Simulation summary

According to r2SCAN+SOC, Zr₅Ga₂Sb [Fmmm] has a density of states within about 0.4 eV of the Fermi level of 1.056 states/eV per atom.
According to r2SCAN meta-GGA, substitutional Ti on the Ta site in Ta₂Co [I4/mcm] (1 in 16) has a density of states within about 0.4 eV of the Fermi level of 0.896 states/eV per atom.
At the HSE06 hybrid DFT level, a neutral Ba vacancy in Ba2Au2SnAs [P-6m2] (24-atom cell) shows a density of states within about 0.4 eV of the Fermi level of 0.416 states/eV per atom.
According to BEEF-vdW, a neutral Mg interstitial in Ca₂MgNi₄Sb₃ [P4̄m2] (30-atom cell) has a density of states within about 0.4 eV of the Fermi level of 0.465 states/eV per atom.
According to r2SCAN meta-GGA, substitutional Mg on the Al site in purple plague (AuAl₂) [Fm3̄m] (6.25% Mg) has a density of states within about 0.4 eV of the Fermi level of 0.278 states/eV per atom.
According to HISS, TiCu₂Al [Fm3̄m] has a density of states within about 0.4 eV of the Fermi level of 0.300 states/eV per atom.
At the DFT (PBEsol) level, ScHf3Al8 [P3m1] shows a density of states within about 0.4 eV of the Fermi level of 0.416 states/eV per atom.
At the r2SCAN meta-GGA level, Ti₂VTa₃Ge₃ [Amm2] shows a density of states within about 0.4 eV of the Fermi level of 0.754 states/eV per atom and an energy of mixing from TiTaGe and VTaGe in the P-62m structure of 31.65 meV/atom.
According to vdW-DF-cx, ScRu3Sn2 [P-3m1] (remark: doubtful) has a density of states within about 0.4 eV of the Fermi level of 0.550 states/eV per atom.
At the HSE06 hybrid DFT level, substitutional Y on the Sc site (site 2 of 4) in Sc₆CoAg₂ [Amm2] (1 in 18) (remark: doubtful: the cells may differ in a second way, such as a distortion that only some of them made, so their differences needn't come from the stated change) shows a density of states within about 0.4 eV of the Fermi level of 0.813 states/eV per atom.
At the r2SCAN+rVV10 level, a neutral Pt vacancy (site 4 of 5) in MoFePt₁₄ [P4/mmm] (32-atom cell) shows a density of states within about 0.4 eV of the Fermi level of 0.949 states/eV per atom, a spin polarisation near the Fermi level of 2.09 %, a net spin moment of the cell of 9.447 μB and a largest spin moment on one atom of 3.592 μB.
According to r2SCAN meta-GGA, Ca₅Bi₃O [Fmmm] has a density of states within about 0.4 eV of the Fermi level of 0.232 states/eV per atom.
According to HSE12, substitutional Y on the Sc site in ScNi₄As₂ [P4₂/mnm] (1 in 4) has a density of states within about 0.4 eV of the Fermi level of 0.434 states/eV per atom.
At the DFT (PBEsol) level, a neutral N interstitial in ordered Zr₀.₈Ti₀.₂N [I4/m] (30-atom cell) shows a density of states within about 0.4 eV of the Fermi level of 0.338 states/eV per atom.
According to r2SCAN+D3(BJ), Hf3ZrSe3Te5 [P3m1] has a density of states within about 0.4 eV of the Fermi level of 0.158 states/eV per atom.
At the HSE06 hybrid DFT level, substitutional Hf on the Zr site (next to 1 N and 3 O) in Zr₈N₂O₃ [C2/m] (1 in 16) shows a density of states within about 0.4 eV of the Fermi level of 0.276 states/eV per atom.
At the HSE06 hybrid DFT level, IrZn15 [P-6m2] shows a density of states within about 0.4 eV of the Fermi level of 0.198 states/eV per atom.
At the r2SCAN+SOC level, the neutral Cu interstitial in GaAl₂N₂As [P1] (24-atom cell) shows a density of states within about 0.4 eV of the Fermi level of 0.112 states/eV per atom.
According to r2SCAN+SOC, a neutral La vacancy (14-fold site) in Mg5La6Ag [Cmmm] (36-atom cell) has a density of states within about 0.4 eV of the Fermi level of 1.011 states/eV per atom.
At the BLYP level, FePd3Ni2 [P2/m] shows a density of states within about 0.4 eV of the Fermi level of 1.089 states/eV per atom, a spin polarisation near the Fermi level of -56.30 % and a largest spin moment on one atom of 3.075 μB.
At the DFT (PBEsol) level, Y5InGa2 [Fmmm] shows a density of states within about 0.4 eV of the Fermi level of 1.044 states/eV per atom.
According to r2SCAN meta-GGA, U₄Pd₃PtAu₁₆ [P4̄3m] has a density of states within about 0.4 eV of the Fermi level of 0.690 states/eV per atom, a spin polarisation near the Fermi level of 37.50 % and a largest spin moment on one atom of 2.569 μB.
At the DFT (PBEsol) level, a neutral Ga vacancy (next to 1 Ga and 1 Pt) in Y₃PtGa₃ [P1̄] (28-atom cell) shows a density of states within about 0.4 eV of the Fermi level of 0.765 states/eV per atom.
At the HSE06 hybrid DFT level, Li substituting for In in phi-AgIn2 [I4/mcm] (1 in 16) shows a density of states within about 0.4 eV of the Fermi level of 0.341 states/eV per atom.
According to DFT (PBEsol), SrIr₂O₆ [P3̄1m] has a density of states within about 0.4 eV of the Fermi level of 0.673 states/eV per atom, a spin polarisation near the Fermi level of 5.69 % and a largest spin moment on one atom of 0.344 μB.
According to r2SCAN meta-GGA, Ni₃PtSi₈ [Pm3̄m] has a density of states within about 0.4 eV of the Fermi level of 0.242 states/eV per atom, a shear modulus (Hill average) of 47.22 GPa, a Young's modulus (Hill average) of 129.1 GPa, an energy of mixing from NiSi2 and PtSi2 in the Fm-3m structure of 20.89 meV/atom, a Poisson's ratio (Hill average) of 0.367 and a longitudinal speed of sound in a polycrystal of 6.122 km/s.
According to DFT (PBEsol), a neutral Ga-on-Pt antisite in Pt₃In₈Ga [Pm3̄m] (24-atom cell) has a density of states within about 0.4 eV of the Fermi level of 0.314 states/eV per atom.
According to DFT (PBEsol), a neutral Hf interstitial in Hf₃C₂Sb [P6₃/mmc] (36-atom cell) has a density of states within about 0.4 eV of the Fermi level of 0.354 states/eV per atom.
At the DFT (PBEsol) level, Re substituting for Mo in NbMo2Pt [P42/mmc] (1 in 16) shows a density of states within about 0.4 eV of the Fermi level of 1.076 states/eV per atom.
According to DFT (PBEsol), Mo2AsS2 [P-1] has a density of states within about 0.4 eV of the Fermi level of 0.379 states/eV per atom.
At the DFT-LDA level, Y2RhAl8 [P4/mmm] shows a density of states within about 0.4 eV of the Fermi level of 0.304 states/eV per atom.
At the revTPSS level, iron disilicide [P4/mmm] shows a density of states within about 0.4 eV of the Fermi level of 0.408 states/eV per atom.